Computed values

crystal	symmetry	functional	heat of formation [eV atom⁻¹]
HfZrTiN3	P2/m	r2SCAN meta-GGA	-1.96